Calculations on the gas-phase ion-pair formation e⁻ + Al(O)H → AlH⁺ + O⁻ + e⁻ with PBE0-D3(BJ)//ωB97X-D3(BJ) (remark: not checked against measurements) yield a thermochemical threshold energy at 0 K of 11.78 eV.
With ωB97M-V//ωB97X-D3(BJ), we obtain for the gas-phase dissociative electron attachment e⁻ + SiMe(NHMe) → Si(NHMe) + CH3⁻ (remark: not checked against measurements) a thermochemical threshold energy at 0 K of 3.13 eV.
With CCSD(T)//ωB97X-D3(BJ), we obtain for the gas-phase dissociative electron attachment e⁻ + SiMe3Br → SiMe2Br⁻ + CH3 (remark: not checked against measurements) a thermochemical threshold energy at 0 K of 2.22 eV.
With B2GP-PLYP-D3(BJ)//ωB97X-D3(BJ), we obtain for electron-impact dissociative attachment of RuOBr3 gas forming RuBr3 and O⁻ (remark: not checked against measurements) a thermochemical threshold energy at 0 K of 3.37 eV.
With B2GP-PLYP-D3(BJ)//ωB97X-D3(BJ), we obtain for the gas-phase dissociative ionization e⁻ + BH3(AsH3) → BH2(AsH3) + H⁺ + 2 e⁻ (remark: not checked against measurements) a thermochemical threshold energy at 0 K of 17.56 eV.
With PBE0-D3(BJ)//ωB97X-D3(BJ), we obtain for the gas-phase dissociative electron attachment e⁻ + RuClBr2 → RuBr2 + Cl⁻ (remark: not checked against measurements) a thermochemical threshold energy at 0 K of -0.97 eV.
Calculations on the gas-phase dissociative electron attachment e⁻ + iPrOH → CH3CHOH + CH3⁻ (parent molecule: isopropanol) with CCSD(T)//ωB97X-D3(BJ) (remark: not checked against measurements) yield a thermochemical threshold energy at 0 K of 3.62 eV.
Calculations on the gas-phase dissociative electron attachment e⁻ + GaMe2(tBu) → GaMe(tBu) + CH3⁻ with B2GP-PLYP-D3(BJ)//ωB97X-D3(BJ) (remark: not checked against measurements) yield a thermochemical threshold energy at 0 K of 3.17 eV.
With ωB97M-V//ωB97X-D3(BJ), we obtain for the reaction SnH2(g) + e⁻ → SnH⁺(g) + H⁻(g) + e⁻ (remark: not checked against measurements) a thermochemical threshold energy at 0 K of 9.09 eV.
With B2GP-PLYP-D3(BJ)//ωB97X-D3(BJ), we obtain for the gas-phase ion-pair formation e⁻ + SnMe3(dmp) → SnMe3⁻ + dmp⁺ (rearranged) + e⁻ (dmp: 3-dimethylaminopropyl) (remark: not checked against measurements) a thermochemical threshold energy at 0 K of 6.27 eV.
With ωB97M-V//ωB97X-D3(BJ), we obtain for the gas-phase dissociative ionization e⁻ + SiMe2(OiPr) → SiMe2 + OiPr⁺ (rearranged) + 2 e⁻ (remark: not checked against measurements) a thermochemical threshold energy at 0 K of 9.24 eV.
With B2GP-PLYP-D3(BJ)//ωB97X-D3(BJ), we obtain for the gas-phase dissociative electron attachment e⁻ + Si(NMe2)(OMe)2 → Si(NMe2)(OMe) + OCH3⁻ (remark: not checked against measurements) a thermochemical threshold energy at 0 K of 1.28 eV.